When Fe3Si (Fm-3m) is calculated with DFT (PBEsol) (remark: doubtful), the DOS near EF (about ±0.2 eV) is 0.822 states/eV per atom and the spin polarisation in the vicinity of the Fermi level is 2.38 %.
When the (11-20) face of Ba-Ag-Ga compound BaAg2Ga (R-3m) (4.6-Å-thick slab) is calculated with optB88-vdW, the DOS near EF (about ±0.2 eV) is 0.781 states/eV per atom.
When the molybdenum nitride MoN (P63/mmc) is calculated with DFT (PBE), the DOS near EF (about ±0.2 eV) is 0.370 states/eV per atom.
We ran DFT (PBEsol) on MgGdGa (P-62m) (remark: doubtful) and found that its DOS near EF (about ±0.2 eV) is 0.260 states/eV per atom and its spin polarisation in the vicinity of the Fermi level is 5.84 %.
When the cobalt platinum silicide CoPtSi4 (P4/mmm) is calculated with DFT (LDA), the DOS near EF (about ±0.2 eV) is 0.207 states/eV per atom.
We ran PBE+D3(BJ) on a sheet of 1T-TaS2 (P-3m1) (2-layer) and found that its DOS near EF (about ±0.2 eV) is 0.488 states/eV per atom.
When the (10-10) face of molybdenum chromium carbide MoCrC2 (P-3m1) (7.3-Å-thick slab) is calculated with DFT (PBEsol) (remark: doubtful), the DOS near EF (about ±0.2 eV) is 0.523 states/eV per atom.
When CaF2-type PtAl2 is calculated with DFT (PBE), the DOS near EF (about ±0.2 eV) is 0.391 states/eV per atom and the average electron speed at the Fermi level is 9.928 10⁵ m/s.
We ran rSCAN on the tungsten molybdenum silicide WMoSi4 (Cmmm) and found that its DOS near EF (about ±0.2 eV) is 0.070 states/eV per atom.
When corundum-type Ti2O3 (0001) (R-3c) (6.9-Å-thick slab) is calculated with DFT (PBE), the DOS near EF (about ±0.2 eV) is 1.224 states/eV per atom.
We ran DFT (PBEsol) on the (100) surface of LaRhSi3 (I4mm) (6.4 Å film) and found that its DOS near EF (about ±0.2 eV) is 0.428 states/eV per atom.
We ran DFT (PBE) on the (100) surface of TiNbO4 (Cmmm) (16.6 Å film) and found that its DOS near EF (about ±0.2 eV) is 0.498 states/eV per atom.
When the (11-20) face of lithium osmium oxide LiOsO3 (R-3c) (7.6-Å-thick slab) is calculated with DFT (r2SCAN), the DOS near EF (about ±0.2 eV) is 0.367 states/eV per atom.
We ran DFT (PBEsol) on alpha′-FeCo (110) (5.9-Å-thick slab) and found that its DOS near EF (about ±0.2 eV) is 0.774 states/eV per atom, its spin polarisation in the vicinity of the Fermi level is -50.85 % and its highest spin moment of any atom is 2.811 Bohr magnetons.
We ran DFT (LDA) on the (110) surface of HfW (Pm-3m) (7.0 Å film) and found that its DOS near EF (about ±0.2 eV) is 1.330 states/eV per atom.
We ran RPBE on a sheet of VSSe (P3m1) (1 layer) (remark: doubtful) and found that its DOS near EF (about ±0.2 eV) is 0.866 states/eV per atom.
We ran rev-vdW-DF2 on TaInPI (P3m1) and found that its DOS near EF (about ±0.2 eV) is 0.569 states/eV per atom and its average electron speed at the Fermi level is 2.670 10⁵ m/s.
We ran DFT (LDA) on the (110) face of Mn-Co-Ni compound MnCo2Ni (Pmm2) (8.2-Å-thick slab) and found that its DOS near EF (about ±0.2 eV) is 1.567 states/eV per atom, its spin polarisation in the vicinity of the Fermi level is -17.57 % and its highest spin moment of any atom is 3.448 Bohr magnetons.
We ran DFT (PBE) on W3GeSi5 (100) (Fmm2) (9.1-Å-thick slab) and found that its DOS near EF (about ±0.2 eV) is 0.543 states/eV per atom.
We ran DFT (PBEsol) on the niobium tungsten sulfide NbWS4 (Cm) and found that its DOS near EF (about ±0.2 eV) is 0.450 states/eV per atom.
When the (100) surface of CuSnO2 (P4/nmm) (3.8 Å film) is calculated with DFT (PBE), the DOS near EF (about ±0.2 eV) is 0.214 states/eV per atom.
When Au (Fm-3m) is calculated with DFT (PBE), the DOS near EF (about ±0.2 eV) is 0.291 states/eV per atom and the average electron speed at the Fermi level is 13.27 10⁵ m/s.
We ran DFT (PBEsol) on Ge3C (11-20) (P3m1) (3.6-Å-thick slab) and found that its DOS near EF (about ±0.2 eV) is 0.428 states/eV per atom.
When a (110) film of Ru-Zr compound RuZr (about 11 Å thick, with platinum in place of the outermost ruthenium) is calculated with DFT (r2SCAN), the DOS near EF (about ±0.2 eV) is 0.382 states/eV per atom.